r2SCAN+rVV10//rev-vdW-DF2 gives Cl loss from SiHCl3* to give SiHCl2* and Cl* on the Si-terminated (10-12) facet of TaSi2 already carrying 15.7 F adatoms per nm² (periodic surface cell of 1.53 square nanometres) (remark: the same calculation in rev-vdW-DF2 missed its lab check on clean surfaces' barriers; the layer has a lower arrangement that the search missed; the surface itself rearranges; counts from the reactant's rearranged layer; the top may be too high, as its layer is in a higher form than the reactant's; the search may have missed a lower arrangement of the layer; may include a further rebuilding of the surface; further bonds break past the saddle; it binds differently on the clean surface) an energy of the transition state less that on the clean surface, both relative to the gas of 2.60 eV.

r2SCAN+rVV10//rev-vdW-DF2 gives SiH3Cl(ads) → SiH2Cl(ads) + H(ads) on Si-terminated tetragonal MoSi2(112), C6H6-precovered at 1.8 nm⁻² (periodic surface cell of 1.65 square nanometres) (remark: the same calculation in rev-vdW-DF2 missed its lab check on clean surfaces' barriers; DFT didn't follow the whole path; the clean surface's cell may differ in width) an energy of the transition state less that on the clean surface, both relative to the gas of -0.03 eV.

r2SCAN+rVV10//rev-vdW-DF2 gives the reaction HCOOH* → HCO* + OH* on Rh(111) precovered with 1.9 (EtCp) per nm² (1.57 nm² cell) (remark: the same calculation in rev-vdW-DF2 missed its lab check on clean surfaces' barriers; the slab's lower magnetic state isn't used; the clean surface's cell may differ in width) an energy of the transition state less that on the clean surface, both relative to the gas of 0.00 eV.

r2SCAN+rVV10//rev-vdW-DF2 gives the elementary step SiH4* → SiH3* + H* on the Ni/Si-terminated NiSi(111) surface precovered by 1.9 Me-amd nm⁻² (1.54 nm² cell, Me-amd: N,N'-dimethylacetamidinate) (remark: the same calculation in rev-vdW-DF2 missed its lab check on clean surfaces' barriers; the search may have missed a lower arrangement of the layer; the clean surface's cell may differ in width; the clean surface's value is doubtful; it binds differently on the clean surface) an energy of the transition state less that on the clean surface, both relative to the gas of 0.06 eV.

RPBE//rev-vdW-DF2 gives the reaction TiCpCl3* → TiCpCl2* + Cl* on Si-terminated C54-TiSi2(111) precovered with 3.7 N(CH3)2 per nm² (periodic surface cell of 1.36 square nanometres) (remark: the layer rearranges into a higher form than its reference, and a lower one may exist; it binds differently on the clean surface) an energy of the transition state less that on the clean surface, both relative to the gas of 0.13 eV.

r2SCAN+rVV10//rev-vdW-DF2 gives the reaction Sc(Me-amd)3* → Sc(CH3NC(CH3)NCH2)(Me-amd)2* + H* on Al/Sc-terminated Al3Sc(111) precovered with 6.9 CH3 per nm² (2.03 nm² cell, Me-amd: N,N'-dimethylacetamidinate) (remark: the same calculation in rev-vdW-DF2 missed its lab check on clean surfaces' barriers; it binds differently on the clean surface) an energy of the transition state less that on the clean surface, both relative to the gas of 2.40 eV.

r2SCAN+rVV10//rev-vdW-DF2 gives the reaction Co(acac)3* → Co(CH3C(O)CHC(CH2)O)(acac)2* + H* on Co/Si-terminated CoSi(100) precovered with 5.1 Cl per nm² (1.56 nm² cell, acac: acetylacetonate) (remark: the same calculation in rev-vdW-DF2 missed its lab check on clean surfaces' barriers; the energy of spin polarization is rev-vdW-DF2's; the slab's lower magnetic state isn't used; it binds differently on the clean surface) an energy of the transition state less that on the clean surface, both relative to the gas of 2.61 eV.

rev-vdW-DF2 gives the reaction TiCpCl3* → Ti(cyclo[CCHCHCHCH])Cl3* + H* on Al-terminated γ-TiAl(110) precovered with 5.8 C2H5 per nm² (periodic surface cell of 1.37 square nanometres) (remark: this method missed its lab check on clean surfaces' barriers; the surface itself rearranges; may include a further rebuilding of the surface; it binds differently on the clean surface) an energy of the transition state less that on the clean surface, both relative to the gas of 2.07 eV.

optB88-vdW//rev-vdW-DF2 gives H2O2(ads) → OOH(ads) + H(ads) on Mo(110) at a C6H6 precoverage of 1.7 nm⁻² (periodic surface cell of 1.75 square nanometres) (remark: the same calculation in rev-vdW-DF2 missed its lab check on clean surfaces' barriers; only an estimate, as no saddle converged; a reactant or product has no intact minimum; the clean surface's cell may differ in width; the clean surface's value is doubtful) an energy of the transition state less that on the clean surface, both relative to the gas of 0.15 eV.

r2SCAN+rVV10//rev-vdW-DF2 gives F loss from MoF6* to give MoF5* and F* on the Si-terminated (110) facet of Mo3Si already carrying 5.2 I adatoms per nm² (periodic surface cell of 1.35 square nanometres) (remark: the same calculation in rev-vdW-DF2 missed its lab check on clean surfaces' barriers; it binds differently on the clean surface) an energy of the transition state less that on the clean surface, both relative to the gas of -0.09 eV.

rev-vdW-DF2 predicts that the reaction Si3H8* → SiH3SiH2* + SiH3* on Ru/Si-terminated CsCl-type RuSi(110) precovered with 2.1 tmm per nm² (0.97 nm² cell, tmm: trimethylenemethane) (remark: this method missed its lab check on clean surfaces' barriers; the barrier may be far too high, as the path may not begin at the reactant's lowest pose; the layer rearranges into a higher form than its reference, and a lower one may exist; the clean surface was searched harder than the layer) has an energy of the transition state less that on the clean surface, both relative to the gas of 1.12 eV.

optB88-vdW//rev-vdW-DF2 gives HCOOH(ads) → COOH(ads) + H(ads) on Ir(111) with 1.9 nm⁻² of preadsorbed hexafluoroacetylacetonate (1.61 nm² cell, hfac: hexafluoroacetylacetonate) (remark: the same calculation in rev-vdW-DF2 missed its lab check on clean surfaces' barriers; the clean surface's cell may differ in width) an energy of the transition state less that on the clean surface, both relative to the gas of -0.02 eV.

optB88-vdW//rev-vdW-DF2 predicts that the reaction Ni(CH2CHCH2)(Cp)* → Ni(CH2CHCH)(Cp)* + H* on Si-terminated NiSi2(111) precovered with 5.2 H per nm² (periodic surface cell of 1.15 square nanometres) (remark: the same calculation in rev-vdW-DF2 missed its lab check on clean surfaces' barriers; it binds differently on the clean surface) has an energy of the transition state less that on the clean surface, both relative to the gas of 0.03 eV.

optB88-vdW//rev-vdW-DF2 gives the surface reaction SiHCl3* → SiHCl2* + Cl* over PtSi(011), Si-terminated, axes b < a < c, with a preadsorbed F density of 5.1 per nm² (periodic surface cell of 1.58 square nanometres) (remark: the same calculation in rev-vdW-DF2 missed its lab check on clean surfaces' barriers; the clean surface's value is doubtful) an energy of the transition state less that on the clean surface, both relative to the gas of 1.26 eV.

r2SCAN+rVV10//rev-vdW-DF2 gives the reaction Ni(dmap)2* → Ni(dmap)* + dmap* on Al/Ni-terminated NiAl(110) precovered with 12.2 Al per nm² (1.64 nm² cell, dmap: 1-dimethylamino-2-propoxide) (remark: the same calculation in rev-vdW-DF2 missed its lab check on clean surfaces' barriers; the clean surface was searched harder than the layer; the saddle is mainly another motion than the bond's breaking; DFT didn't follow the whole path; the clean surface's value is doubtful; further bonds break past the saddle; it binds differently on the clean surface) an energy of the transition state less that on the clean surface, both relative to the gas of -1.26 eV.

rev-vdW-DF2 predicts that the reaction CoCp(CO)2* → Co(CO)2* + (Cp)* on Si-terminated CoSi2(111) precovered with 5.4 CH3 per nm² (periodic surface cell of 1.49 square nanometres) (remark: this method missed its lab check on clean surfaces' barriers; the surface itself rearranges; DFT didn't follow the whole path; the clean surface's value is doubtful) has an energy of the transition state less that on the clean surface, both relative to the gas of -0.26 eV.

RPBE//rev-vdW-DF2 gives SiH2Cl2(ads) → SiHCl2(ads) + H(ads) on Si-terminated tetragonal WSi2(112), N(CH3)2-precovered at 4.0 nm⁻² (periodic surface cell of 1.24 square nanometres) (remark: the barrier may be too high, as the path starts above the reactants' lowest state; it binds differently on the clean surface) an energy of the transition state less that on the clean surface, both relative to the gas of 1.64 eV.

optB88-vdW//rev-vdW-DF2 gives the reaction HCOOH* → HCOO* + H* on Ru(10-15) precovered with 1.8 (Cp) per nm² (1.69 nm² cell) (remark: the same calculation in rev-vdW-DF2 missed its lab check on clean surfaces' barriers; the clean surface's cell may differ in width) an energy of the transition state less that on the clean surface, both relative to the gas of -0.04 eV.

r2SCAN+rVV10//rev-vdW-DF2 predicts that I loss from AlI3* to give AlI2* and I* on the Al-terminated (110) facet of Al3Ti already carrying 8.6 Br adatoms per nm² (periodic surface cell of 1.4 square nanometres) (remark: the same calculation in rev-vdW-DF2 missed its lab check on clean surfaces' barriers; the layer has a lower arrangement that the search missed; the surface itself rearranges; counts from the reactant's rearranged layer; the top may be too high, as its layer is in a higher form than the reactant's; may include a further rebuilding of the surface; it binds differently on the clean surface) has an energy of the transition state less that on the clean surface, both relative to the gas of 3.12 eV.

rev-vdW-DF2 gives the reaction Si2H6* + F* → SiH3SiH2* + HF* on Si-terminated IrSi(011) (axes b < a < c) precovered with 5.1 F per nm² (1.57 nm² cell) (remark: this method missed its lab check on clean surfaces' barriers; the barrier may be too high, as the path starts above the reactants' lowest state; the saddle has no imaginary mode on a rigid slab; the clean surface's value is doubtful; DFT didn't follow the whole path) an energy of the transition state less that on the clean surface, both relative to the gas of 1.61 eV.

r2SCAN+rVV10//rev-vdW-DF2 gives the reaction Si2Cl6* → 2 SiCl3* on Ni-terminated δ-Ni2Si(100) (axes b < a < c) precovered with 3.8 CO per nm² (1.05 nm² cell) (remark: the same calculation in rev-vdW-DF2 missed its lab check on clean surfaces' barriers; the layer rearranges into a higher form than its reference, and a lower one may exist; DFT didn't follow the whole path; it binds differently on the clean surface; the clean surface's value is doubtful) an energy of the transition state less that on the clean surface, both relative to the gas of 1.63 eV.